orthorhombic CsInO in Cmce, no. 64 by r²SCAN+rVV10 => mean Bader charge on cesium atoms 0.77 e, mean Bader charge on indium atoms 0.56 e, mean Bader charge on oxygen atoms -1.33 e
tetragonal Ba2Pd3AuBi4 in P-4m2, no. 115 by r²SCAN+rVV10 => mean Bader charge on barium atoms 1.30 e, mean Bader charge on palladium atoms -0.63 e, mean Bader charge on gold atoms -0.69 e, mean Bader charge on bismuth atoms 0.00 e
Ti3Ta2Ge3 in P63/mcm by r2SCAN => mean Bader charge on titanium atoms 1.21 e, mean Bader charge on tantalum atoms 0.62 e, mean Bader charge on germanium atoms -1.62 e
orthorhombic Ta2VPt3 in Pmma, no. 51 by r2SCAN => mean Bader charge on tantalum atoms 1.23 e, mean Bader charge on vanadium atoms 1.11 e, mean Bader charge on platinum atoms -1.19 e
monoclinic RaCoTeO6 in C2, no. 5 by r²SCAN+U => mean Bader charge on radium atoms 1.75 e, mean Bader charge on cobalt atoms 1.69 e, mean Bader charge on tellurium atoms 3.38 e, mean Bader charge on oxygen atoms -1.14 e
orthorhombic Sc2Pt3Cu3 in Pmmm, no. 47 by r2SCAN => mean Bader charge on scandium atoms 1.67 e, mean Bader charge on platinum atoms -1.05 e, mean Bader charge on copper atoms -0.07 e
BaTi2O5 in C2 by r2SCAN => mean Bader charge on barium atoms 1.63 e, mean Bader charge on titanium atoms 2.29 e, mean Bader charge on oxygen atoms -1.24 e
HfZnPN in R-3m by r2SCAN => mean Bader charge on hafnium atoms 2.35 e, mean Bader charge on zinc atoms 0.64 e, mean Bader charge on phosphorus atoms -1.24 e, mean Bader charge on nitrogen atoms -1.74 e
triclinic C12H8N6O2S2 in P-1, no. 2 by r²SCAN+rVV10 => mean Bader charge on carbon atoms 0.24 e, mean Bader charge on hydrogen atoms 0.18 e, mean Bader charge on oxygen atoms -0.50 e, mean Bader charge on nitrogen atoms -1.06 e, mean Bader charge on sulfur atoms 1.48 e
YZrCu in Cmcm by r2SCAN => mean Bader charge on yttrium atoms 1.45 e, mean Bader charge on zirconium atoms -0.24 e, mean Bader charge on copper atoms -1.21 e
La3CuSn3 in C2/m by r2SCAN => mean Bader charge on lanthanum atoms 1.34 e, mean Bader charge on copper atoms -0.49 e, mean Bader charge on tin atoms -1.17 e
rhombohedral Rb2Ce(BO3)2 in R-3m, no. 166 by r2SCAN => mean Bader charge on rubidium atoms 0.86 e, mean Bader charge on cerium atoms 2.47 e, mean Bader charge on boron atoms 2.40 e, mean Bader charge on oxygen atoms -1.50 e
tetragonal CoNiP in P4/nmm, no. 129 by r2SCAN => mean Bader charge on cobalt atoms 0.33 e, mean Bader charge on nickel atoms 0.10 e, mean Bader charge on phosphorus atoms -0.43 e
monoclinic TlGaSe2 in C2/c, no. 15 by r²SCAN+rVV10 => mean Bader charge on thallium atoms 0.61 e, mean Bader charge on gallium atoms 1.07 e, mean Bader charge on selenium atoms -0.84 e
tetragonal FeCuGe in P4/nmm, no. 129 by r2SCAN => mean Bader charge on iron atoms 0.24 e, mean Bader charge on copper atoms -0.04 e, mean Bader charge on germanium atoms -0.20 e
monoclinic La2CrVS6 in P2_1/c, no. 14 by r2SCAN => mean Bader charge on lanthanum atoms 1.95 e, mean Bader charge on chromium atoms 1.41 e, mean Bader charge on vanadium atoms 1.55 e, mean Bader charge on sulfur atoms -1.14 e